First-principles data

GGA-PBE predicts that CrMoC2 (R-3m) has an electronic DOS in a window of about ±0.2 eV centered on the Fermi energy of 0.505 states/eV per atom, an average Fermi velocity of 3.718 10⁵ m/s, a spin polarization near E_F of 30.11 % and a largest atomic spin magnetic moment of 1.845 Bohr magnetons. GGA-PBEsol gives InCuO (Cmme) (at 5 GPa) an electronic DOS in a window of about ±0.2 eV centered on the Fermi energy of 0.133 states/eV per atom. GGA-PBEsol predicts that a sheet of MnFeP2S6 has an electronic DOS in a window of about ±0.2 eV centered on the Fermi energy of 0.757 states/eV per atom, a spin polarization near E_F of -3.85 % and a largest atomic spin magnetic moment of 3.893 Bohr magnetons. DFT-LDA predicts that copper indium oxide (CuInO2) (R3m) has an electronic DOS in a window of about ±0.2 eV centered on the Fermi energy of 0.351 states/eV per atom and an average Fermi velocity of 1.901 10⁵ m/s. LAK gives L10 MnGa (+1% biaxial strain in the (001) plane) an electronic DOS in a window of about ±0.2 eV centered on the Fermi energy of 0.602 states/eV per atom, an average Fermi velocity of 4.915 10⁵ m/s, a spin polarization near E_F of -11.39 % and a largest atomic spin magnetic moment of 3.158 Bohr magnetons. WC predicts that Heusler Co2MnGa (Fm-3m) has an electronic DOS in a window of about ±0.2 eV centered on the Fermi energy of 0.534 states/eV per atom, an average Fermi velocity of 1.953 10⁵ m/s, a spin polarization near E_F of 78.10 % and a largest atomic spin magnetic moment of 2.595 Bohr magnetons. When it is measured, the ordered moment is 3 μB (L21, for Mn). DFT-LDA gives face-centered cubic iridium (+1.5% biaxial strain in the (111) plane, other dimensions held) an electronic DOS in a window of about ±0.2 eV centered on the Fermi energy of 0.934 states/eV per atom, an average Fermi velocity of 7.799 10⁵ m/s, a strain energy per atom of 18.26 meV atom⁻¹ and a ⟨σ_∥⟩ (tension positive) of 13.50 GPa. BLYP gives PdAg4Cd2Au (R-3m) an electronic DOS in a window of about ±0.2 eV centered on the Fermi energy of 0.342 states/eV per atom. GGA-PBE predicts that SiTa (I-4m2) has an electronic DOS in a window of about ±0.2 eV centered on the Fermi energy of 0.522 states/eV per atom and an average Fermi velocity of 6.412 10⁵ m/s. GGA-PBEsol gives FeCoNi (Imm2) an electronic DOS in a window of about ±0.2 eV centered on the Fermi energy of 1.133 states/eV per atom, an average Fermi velocity of 2.440 10⁵ m/s, a spin polarization near E_F of -68.09 %, a largest atomic spin magnetic moment of 2.505 Bohr magnetons, an orientationally averaged unscreened plasma frequency of 5.785 eV and a direction-averaged ρλ of 6.862 10⁻¹⁶ Ω m². GGA-PBE gives CoPdSi2 (P21) an electronic DOS in a window of about ±0.2 eV centered on the Fermi energy of 0.421 states/eV per atom. GGA-PBEsol predicts that PdNiGeSi (Pmn21) (-3% biaxial strain in the (001) plane, other dimensions held) has an electronic DOS in a window of about ±0.2 eV centered on the Fermi energy of 0.262 states/eV per atom, a strain energy per atom of 31.97 meV atom⁻¹ and a ⟨σ_∥⟩ (tension positive) of -13.08 GPa. GGA-PBE predicts that WMo (Cmmm) (-3.6% biaxial strain in the (001) plane, other dimensions held) has an electronic DOS in a window of about ±0.2 eV centered on the Fermi energy of 0.542 states/eV per atom, a strain energy per atom of 94.24 meV atom⁻¹ and a ⟨σ_∥⟩ (tension positive) of -28.10 GPa. r2SCAN meta-GGA predicts that TaW3 (Pm-3n) (-1% biaxial strain in the (110) plane) has an electronic DOS in a window of about ±0.2 eV centered on the Fermi energy of 0.643 states/eV per atom. GGA-PBEsol predicts that Fe2CoPtNi4 (Pmmm) (+0.75% shear strain between [100] and [010]) has an electronic DOS in a window of about ±0.2 eV centered on the Fermi energy of 0.646 states/eV per atom, a spin polarization near E_F of -46.68 %, a largest atomic spin magnetic moment of 2.831 Bohr magnetons, a strain energy per atom of 0.299 meV atom⁻¹ and a shear stress τ of 1.129 GPa. GGA-PBEsol gives SiC (P-6m2) an electronic DOS in a window of about ±0.2 eV centered on the Fermi energy of 0.289 states/eV per atom, an average Fermi velocity of 10.82 10⁵ m/s and a ΔE relative to R3m of 1236 meV atom⁻¹. GGA-PBEsol gives FeB-type YNi (+1.5% biaxial strain in the (100) plane) an electronic DOS in a window of about ±0.2 eV centered on the Fermi energy of 0.755 states/eV per atom, a strain energy per atom of 2.952 meV atom⁻¹ and a ⟨σ_∥⟩ (tension positive) of 1.588 GPa. SCAN predicts that GaAlNAs (P3m1) has an electronic DOS in a window of about ±0.2 eV centered on the Fermi energy of 0.112 states/eV per atom. rVV10 gives AsBi3 (Cm) an electronic DOS in a window of about ±0.2 eV centered on the Fermi energy of 0.274 states/eV per atom and an average Fermi velocity of 7.064 10⁵ m/s. GGA-PBE gives Hf3Zr2C4N (Cm) (-3% biaxial strain in the (100) plane) an electronic DOS in a window of about ±0.2 eV centered on the Fermi energy of 0.158 states/eV per atom. RPBE gives SrAl2Ge2 (P-3m1) an electronic DOS in a window of about ±0.2 eV centered on the Fermi energy of 0.108 states/eV per atom. rev-vdW-DF2 gives Zn4SnSeTe4 (P4mm) (remark: doubtful) an electronic DOS in a window of about ±0.2 eV centered on the Fermi energy of 0.415 states/eV per atom. DFT-LDA predicts that ThCo2Ge2 (P4/nmm) (no spin) has an electronic DOS in a window of about ±0.2 eV centered on the Fermi energy of 0.915 states/eV per atom and a ΔE vs. the FM-initialized calculation of 0.03 meV per Co atom. GGA-PBEsol gives Sr2RuSnO6 (I4/m) (+1% uniaxial strain along [001]) an electronic DOS in a window of about ±0.2 eV centered on the Fermi energy of 0.504 states/eV per atom, a spin polarization near E_F of -99.67 %, a largest atomic spin magnetic moment of 1.056 Bohr magnetons, a strain energy per atom of 0.990 meV atom⁻¹ and a stress along the uniaxial loading direction (positive for tension) of 2.291 GPa. TPSS gives PbSi3C2Ge2 (Cmm2) (at 5 GPa) an electronic DOS in a window of about ±0.2 eV centered on the Fermi energy of 0.246 states/eV per atom. BLYP predicts that Ca3Ga (Fm-3m) (at 2 GPa) has an electronic DOS in a window of about ±0.2 eV centered on the Fermi energy of 0.725 states/eV per atom and an average Fermi velocity of 3.542 10⁵ m/s. GGA-PBE predicts that Pd3Ag3Sn2 (R-3m) (on the lattice of Pd3Cu3Sn2) has an electronic DOS in a window of about ±0.2 eV centered on the Fermi energy of 0.305 states/eV per atom. TPSS gives Pt2In3 (P-3m1) an electronic DOS in a window of about ±0.2 eV centered on the Fermi energy of 0.235 states/eV per atom. GGA-PBEsol predicts that a free-standing 2D crystal of NbWS3Se has an electronic DOS in a window of about ±0.2 eV centered on the Fermi energy of 0.526 states/eV per atom. GGA-PBEsol predicts that B3N2As (P3m1) has an electronic DOS in a window of about ±0.2 eV centered on the Fermi energy of 0.104 states/eV per atom. PBE+rVV10L predicts that CoNi3Ge2Si2 (Pm) (+3% biaxial strain in the (001) plane) has an electronic DOS in a window of about ±0.2 eV centered on the Fermi energy of 0.313 states/eV per atom. SCAN gives RuNbN2 (P4/mmm) (at 12 GPa) an electronic DOS in a window of about ±0.2 eV centered on the Fermi energy of 0.274 states/eV per atom and an average Fermi velocity of 6.425 10⁵ m/s.